Simulation summary

* ordered Sn₀.₃Ge₀.₇ [R3m]: r²SCAN+rVV10 theoretical energy gap 0.00 eV
* MoCo4Al3 [P4/mmm]: LDA cell volume per atom 11.6 Å^3/atom
* CoRu₅Ta₂ [I4/mmm], P = 6 GPa: r2SCAN (remark: without LO-TO splitting) maximum zone-center phonon frequency (no LO-TO splitting) 265 1/cm
* MoRh2Zn [P4/mmm]: vdW-DF2 theoretical energy gap 0.00 eV
* GaAl5P3As3 [P3m1]: PET-OMAD-S (machine-learned potential) (remark: without LO-TO splitting) maximum zone-center phonon frequency (no LO-TO splitting) 439 1/cm
* Mg3CdO4 [Imm2]: r2SCAN average electron effective mass 0.32 m₀
* Sc₂Se₄Sn [R-3m]: r²SCAN+rVV10 average electron effective mass 1.00 m₀
* Co2In3 [P-3m1]: RPA@PBEsol (remark: doubtful: it includes the strain energy of another functional's geometry) E_f 0.04 eV atom⁻¹
* S₂Sn [Ibam]: LDA theoretical E_g^dir 1.795 eV; vs expt.: S2Sn (CdI2 type, P-3m1): smallest direct gap 2.88 eV (single crystal, forbidden direct transitions, optical absorption)
* Ga4BSb5 [I-4]: r2SCAN (remark: without LO-TO splitting) maximum zone-center phonon frequency (no LO-TO splitting) 507 1/cm
* Ti2InSi [P4/mmm]: PET-OMat-S (machine-learned potential) C11 189.0 GPa, C12 66.91 GPa, C13 70.71 GPa, C33 195.3 GPa, C44 57.50 GPa
* ordered Ga₀.₂₅Al₀.₇₅ [Cmmm]: r2SCAN E_f 0.05 eV atom⁻¹
* CoFeRhSi [F-43m], +1% axial strain in the [001] direction: PBEsol DOS near E_F (about ±0.2 eV) 1.359 states/eV per atom, avg. Fermi velocity v_F 2.038 10⁵ m/s, degree of spin polarisation around E_F -69.87 %, largest local magnetic moment (spin contribution) 2.831 μB, energy difference ΔE with respect to the unstrained lattice -0.746 meV per atom, applied uniaxial stress (σ > 0 for tension) -1.507 GPa
* Au₃PbSr₂ [R-3m]: HSE06 cell volume per atom 25.3 Å^3/atom
* ClSbSe [P2₁/m]: rVV10 density ρ 4.517 g/cm³, average nearest-neighbor distance 2.815 Å, lattice parameter a 6.050 Å, b lattice parameter 4.072 Å, c-axis length 7.048 Å, angle between the a and c axes of the conventional cell 90.28 deg
* Ba2LaBiO6 [C2/m], -3% uniaxial strain along [010]: MGGAC theoretical energy gap 3.34 eV; vs expt.: unstrained Ba2LaBiO6 (monoclinic double perovskite, C2/m): optical gap 1.77 eV (powder, diffuse reflectance)
* CuOSSc [P4/nmm]: DD-RSH-CAM theoretical energy gap 3.03 eV
* MoP₃TaV [Cm]: r2SCAN EPC constant λ 0.252, electronic mean free path at T = 300 K 7.517 nm
* ordered CdS₀.₂₅Se₀.₇₅ [R3m], -2% (0001) biaxial strain: HSE06 cell volume per atom 27.4 Å^3/atom
* Ba₂O₆TiZr [Fm-3m]: r2SCAN (remark: doubtful: two programs disagree under PBEsol) static dielectric constant κ 125.8
* AgAs₂AuBa₂ [P-6m2]: HSE06 (remark: doubtful: it includes the strain energy of another functional's geometry) E_f -0.98 eV atom⁻¹
* Rh₅Sc [Cmmm]: TM DOS near E_F (about ±0.4 eV) 1.162 states/eV per atom
* Br₆LuRbZn [P312]: r²SCAN+D3(BJ)+SOC average electron effective mass 0.62 m₀
* BCo [P6₃/mmc]: r2SCAN elastic Debye temperature θ_D 758.5 K; vs expt.: BCo (Pnma): Debye temperature 696 K (calorimetric, low-temperature specific heat)
* F₄MgRbTl [I4mm]: r²SCAN+D4 (remark: without LO-TO splitting) maximum zone-center phonon frequency (no LO-TO splitting) 444 1/cm
* Mo₈W [I4/mmm]: BEEF-vdW DOS near E_F (about ±0.2 eV) 0.620 states/eV per atom
* AlNaSSe₂ [Cm]: HSEsol theoretical energy gap 0.75 eV
* HfTi2Te6 [P-31m]: HISS DOS near E_F (about ±0.2 eV) 0.177 states/eV per atom
* Ge₂NiYZn [I-4m2]: PBEsol (remark: without LO-TO splitting) maximum zone-center phonon frequency (no LO-TO splitting) 267 1/cm
* IrCuAl2 [P-6m2], on the lattice of NiCuAl2: PBEsol DOS near E_F (about ±0.2 eV) 0.493 states/eV per atom, unscreened plasma energy averaged over polarisation directions 6.813 eV, ab-plane unscreened plasma frequency 5.990 eV, ħω_p,c 8.214 eV, orientation-averaged ρλ product 7.996 10⁻¹⁶ Ω m², in-plane ρ_0 × λ (⊥ c) 8.860 10⁻¹⁶ Ω m²
* SiSbSe3 [R-3]: SevenNet-0+D3(BJ) (machine-learned potential) C44 8.47 GPa, polycrystalline Poisson's ratio ν (Hill average) 0.290
* CSi₆Sn [Pm]: SOGGA cell volume per atom 18.1 Å^3/atom